Simulation summary

DD-PBE0 on HSE06 geometries gives the fluorine-calcium pair (F<sub>O</sub>–Ca<sub>Zr</sub>) in monoclinic zirconia (charge 0, spin 1/2, on the O site with 3 Zr at a mean 2.09 Å, about C1 symmetry, nucleus: Zr with 7 O at 1.99 to 2.35 Å, 2.14 Å from the atom with the most spin) (remark: this charge is never the stable one) a quadrupole coupling eQVzz/h of ⁹¹Zr of -40.9 MHz and a net spin on the atom (in its Voronoi cell) of -0.012 electrons. DD-PBE0 on HSE06 geometries predicts that Al on Hf's site next to La on Hf's site in HfZrO4 (space group Pc) (polar orthorhombic phase, Hf and Zr in alternate (001) planes, charge -1, spin 1/2, about C1 symmetry, nucleus: Zr with 7 O at 2.02 to 2.28 Å, 2.28 Å from the atom with the most spin) (remark: this charge is never the stable one) has a quadrupole coupling eQVzz/h of ⁹¹Zr of -35.4 MHz and a net spin on the atom (in its Voronoi cell) of -0.007 electrons.